Computed values

r2SCAN ΔSCF on r2SCAN+rVV10 geometries predicts that an O atom (in HO2; bonded to O, and to Hf of the surface) of reacted H2O2 (split into HO2 (on Hf) and H (on O)) on clean monoclinic HfO2(001) surface (surface concentration Γ = 0.95 nm⁻²) (remark: not checked against measurements; the surface is metastable, as it has a lower form; other products may be lower) has an initial-state term of the O 1s core-level binding-energy shift relative to O with H and O neighbours in gaseous H2O2 of 0.14 eV.

TASK on r2SCAN geometries predicts that Zn-doped SiGe (F-43m, 6.25% of Ge sites substituted, 1.5×10²¹ cm⁻³) (ordered alloy, neutral dopants in a periodic supercell, undoped r2SCAN lattice parameters, without SOC) (remark: the same calculation in HSE06 missed its lab check) has a rigid-band optical mass of the undoped host at the same hole density of 0.364 mₑ and an unscreened free-carrier plasma energy from rigid emptying of the undoped host's valence bands to the same hole concentration of 3.33 eV.

LAK on r2SCAN geometries predicts that an O atom (bonded to 4 Zn; 3.11 Å from the defect) at an O vacancy holding one H (charge +1; as H on metal; the missing O was bonded to 2 Ga and 2 Zn; nearest metals Ga at 1.8 Å, Ga at 2.1 Å, Zn at 2.4 Å, Zn at 2.4 Å and Zn at 3.5 Å) in amorphous gallium-zinc oxide (1:1 Ga:Zn) (remark: such values missed their lab check; a learned potential made the glass) has a ¹⁷O quadrupolar coupling constant C_Q of -1.10 MHz.

DFT-r2SCAN predicts that an H atom (neighbours In at 1.76 Å (which has 3 O), In at 1.99 Å (5 O); nearest O at 2.53 and 2.69 Å) at an O vacancy holding one H (charge +1; as H on metal; the missing O was bonded to 3 In and 1 Ga; nearest metals In at 2.5 Å, In at 2.5 Å, In at 2.7 Å, Ga at 2.7 Å and In at 3.0 Å) in amorphous indium-gallium oxide (1:1 In:Ga) (remark: such values missed their lab check, which had only other elements; a learned potential made the glass; includes a lasting rearrangement of the glass) has a ²H quadrupole coupling C_Q (eQV_zz/h) of 0.064 MHz and a quadrupole asymmetry parameter η of 0.32.

DFT-HSE06 gives an interstitial Ta atom in α-alumina (R-3c) (spin-1/2 center with charge 0 and roughly C1 symmetry) a total aluminum spin population of 0.07 electrons, a total oxygen spin population of 0.26 electrons and a total tantalum spin population of 0.67 electrons.

CCSD(T)//ωB97X-D3(BJ) gives the abstraction AlF3(g) + GeH3(g) → AlF2(g) + GeH3F(g) (remark: the same calculation in ωB97M-V missed its lab check on activation energies; the saddle lies below the separated products; its basis overbinds saddles with such heavy atoms, so the barrier is probably too low) an enthalpic barrier at 298 K from infinitely separated reactants along the doublet reaction path of 61.1 kJ mol⁻¹.

transition-state theory with Eckart tunneling on PW6B95-D3(BJ)//ωB97X-D3(BJ) gives the gas-phase ligand-exchange reaction SnCl2 + SiF4 → SnClF + SiClF3 (remark: not checked against measurements) a log10 k at 100 °C (high-pressure limit, k in cm³ molecule⁻¹ s⁻¹) of -22.9, a log10 k at 200 °C (high-pressure limit, k in cm³ molecule⁻¹ s⁻¹) of -21.0, a log10 k at 300 °C (high-pressure limit, k in cm³ molecule⁻¹ s⁻¹) of -19.8 and a log10 k at 400 °C (high-pressure limit, k in cm³ molecule⁻¹ s⁻¹) of -18.9.

harmonic transition-state theory on rev-vdW-DF2 gives the reaction Mo(C6H6)2* → Mo(cyclo[CCHCHCHCHCH])(C6H6)* + H* on Si-terminated tetragonal MoSi2(112) (remark: this method missed its lab check on barriers; the barrier may be too low, as DFT didn't follow the whole path; the barrier may be far too high, as the top wasn't joined to the reactant; no saddle, as the path falls straight to the products) a log10 kf(200 °C) in s⁻¹ of 7.8, a log10 kf(300 °C) in s⁻¹ of 8.7, a log10 kf(400 °C) in s⁻¹ of 9.3, a log10 of the reverse reaction rate per site in s⁻¹ at unit coverages and 300 °C of -10.5 and a log10 of the probability of reaction per surface impingement from the gas at 300 °C of -0.3.

r2SCAN+rVV10 predicts that a C atom (in C5H15N2O3Sn; bonded to 3 H and N; one of 4 alike) of the adsorbed product of the step O-SnMe(NMe2)2* + O3 → O-Sn(NMe2)2(OOOMe)* (earlier: SnMe(NMe2)3 binds at O-H and loses NMe2 as HNMe2) on α-cristobalite SiO2(101) surface with 4.9 single silanol groups per nm² (surface concentration Γ = 0.61 nm⁻²) (remark: the product may have lower forms) has a smallest bonded C–H distance of 1.09 Å, a longest C–H bond length of 1.10 Å, an interatomic distance between bonded C and N atoms of 1.47 Å and a vertical position with respect to the top non-H surface atom prior to adsorption of 1.9 Å.

HSE06-D3(BJ)//r2SCAN+rVV10 with a ωB97M-V cluster correction predicts that the etch step (*Si)Si(OH)3 + H2O(g) + NH3(g) → *SiH + NH3(g) + Si(OH)4(g) (H2O breaking the last Si-Si back bond, with NH3 as the proton's relay; once the site has reacted with 2 H2O) on hydrogen-terminated silicon (110) with one Si-H bond per top-layer atom (cell area 1.25 nm²) (remark: not checked against measurements) has a combined adsorption energy E_ads of both molecules in the pre-reaction complex (negative if favourable) of -0.96 eV.

DFT-r2SCAN gives an interstitial Cd atom in trigonal tantalum hemicarbide (P-3m1) (remark: not checked against measurements; it pushes an atom of C off its site) a dissolution energy of Cd, referenced to bulk Cd of 8.81 eV.

DD-PBE0 gives self-trapped holes (a peroxide at charge +2) in amorphous In-Ga-Zn oxide (In:Ga:Zn = 1:4:1) (remark: a learned potential made the glass; not checked against measurements, and a related check on crystals missed) a (+2/0) transition level standard deviation over sites at the upper edge of the valence band of 0.23 eV and a site-to-site standard deviation of the +2/0 thermodynamic transition level measured from the valence band maximum (sites at the valence band edge) of 0.25 eV.

r2SCAN with semicore states predicts that an O atom (bonded to 3 In at 2.08 to 2.10 Å) (the lower in coupling of 2 such) in amorphous In-Zn oxide (In:Zn = 5:1) (defect-free, quenched sample 3) (remark: such values missed their lab check; a learned potential made the glass; the sign means little, as η is near 1) has a ¹⁷O quadrupolar coupling constant C_Q of -5.21 MHz.

DFT-HSE06 gives interstitial O atom in the vicinity of the a-HfO2/a-Al2O3 interface (host a-Al2O3, depth from interface 2: 5.1 Å, bonded neighbors: 2 O at q = +2, 3 Al at q = -2) (remark: one site in one model; the defect moves or rebonds away from this site) a total spin magnetisation in charge state -1 of 1 μB, a nearest-neighbour distance of the O atom (O–Al), q = -1 of 1.797 Å, an IAO partial charge on O (charge state -1) of -0.89 e and a largest atomic Hirshfeld spin population, on O, charge state -1 of 0.71 μB.

r2SCAN+rVV10 gives one He atom in amorphous CaMgSi2O6 (at one cell's bottleneck, in a ring of 2 Mg, 3 Si and 5 O atoms, centred 1.86 Å from the nearest atom of the undisturbed glass, closest contact He to O 2.12 Å, at the transition state) (remark: a learned potential made the glass) a harmonic vibrational frequency of the guest's highest mode with the glass atoms frozen of 740 cm-1 and a 2nd largest harmonic wavenumber of the guest species with the host immobilized of 410 cm-1.

r2SCAN+rVV10 gives clean GaN(10-10) with adsorbed NO (intact molecule, surface coverage 1.01 nm^-2) a shortest O-Ga bond length between adsorbate and surface of 1.89 Å, a shortest N(ads)–N(surf) bond of 1.44 Å and a largest change in N–O bond distance upon adsorption of 0.216 Å.

ωB97M-V/C-PCM//B3LYP-D4 with no outer waters gives the aqueous equilibrium [Ir(H2O)6]³⁺ + C2O4²⁻ ⇌ [Ir(C2O4)(H2O)4]⁺ + 2 H2O (ligand, in any protonation state: oxalate) (remark: the same calculation in ωB97M-V/SMD missed its lab check) a log₁₀ K_bind (25 °C) of 40.4.

rev-vdW-DF2 predicts that Al-terminated NiAl(100) with F at the transition state for inward diffusion (F areal density 1.5 × 10¹⁴ cm⁻², lowest-energy subsurface site no deeper than 2.15 Å ↔ lowest-energy site at 2.15–4.3 Å depth) has a Δr_max (host atoms) of 0.52 Å and a host deformation energy of 1.81 eV.

DFT (LDA) gives zinc- and antimony-doped TiO2 anatase (2 Zn and 4 Sb in place of titanium in 12 formula units) (lowest arrangement found, stress-free, space group Cc, the ideal anatase cell's axes a ≤ b, single domain at 0 K and fixed strain) (remark: the same calculation in r2SCAN+rVV10 missed its lab check) a dielectric constant along b between fields of ±1 MV/cm of 28.9, an induced dipole moment per unit volume along b at 1 MV/cm (dielectrically stiffer sense) of 2.46 μC/cm², an energy stored per unit volume in a 1 MV/cm field along the stiffer of the ±b directions of 1.23 J/cm³, an induced polarization ΔP at E = 1 MV/cm in the more polarizable sense of b of 2.47 μC/cm² and a b-axis energy storage density (ESD) at 1 MV/cm in the softer sense of 1.24 J/cm³.

r2SCAN+rVV10 gives the reaction Pd* + 2 Cl* + 2 HI(g) → Pd vacancy + PdI2(g) + 2 HCl(g) at a top Pd atom (originally bonded to 4 Cl) on α-PdCl2(110) slab (1.55 nm² supercell) (remark: this method missed its lab check on which materials etch; another spin state is close in energy) a net reaction energy per atom removed of 4.00 eV.

HSE06 on r2SCAN+rVV10 geometries predicts that polar orthorhombic (Pca21) HfO2 with Y on 6.25% of the cation sites and compensating vacancies on 1.56% of the O sites ((001) film at 0% biaxial strain, one quasi-random Hf30Y2O63 cell, uniform polarization reversal with the polar and spacer layers swapping roles) (remark: not checked against measurements) has a ferroelectric switching energy barrier of 60.6 meV per formula unit.

HSE06-D3(BJ)//r2SCAN+rVV10 predicts that the reaction N-ZrCl2(NH2)* + NH3 → N-ZrCl(NH2)2* + HCl (co-reactant's ligand exchange; following N-H* + ZrCl4 → N-ZrCl3* + HCl and then N-ZrCl3* + NH3 → N-ZrCl2(NH2)* + HCl; the grafted Zr is bonded to one N and three NH2 of the surface) on β-Si3N4(0001) terminated with 6.0 NH2 and 6.0 NH groups per nm² (cell area 1.50 nm²) (remark: not checked against measurements) has an E(pre-reaction complex) − E(surface) − E(gas-phase reactant) of -0.49 eV, a ΔE_rxn (separated reactants → separated products) of 1.38 eV, a ΔE (separated reactants → adsorbed products, before desorption) of -0.42 eV and a desorption energy of the gas-phase product of 1.80 eV.

HSE06 on r2SCAN+rVV10 geometries gives an isolated slab with 2 metal-atom layers built from bulk ferroelectric Pca21 Hf0.5Zr0.5O2 in the (010) orientation (spontaneous polarization along c, Hf/Zr/Hf/Zr plane sequence, bare slab) (remark: not checked against measurements; it may have no barrier to the lower form; only metastable) a surface energy (mean of both faces) of 1.66 J m⁻².

r2SCAN+rVV10 predicts that the reaction P-O + HCl → P-Cl + H-O of one molecule with one P-O bond in Si28B6P4O75 model of BPSG with three B and two P for every 14 Si (reacting bond P–O, d = 1.56 Å, one site picked for a low TS, attacked P: 4 O neighbours, leaving O: 1 P, 1 Si neighbours at 134° to the bond, initial state with the molecule next to it) (remark: the glass is a bond-switching model) has a Bader effective charge of the P being attacked of 3.78 e, a QTAIM charge of the leaving O atom of -1.59 e, an AIM charge on the chlorine atom from the reactant molecule of -0.46 e and a transferred-H Bader charge of 0.43 e.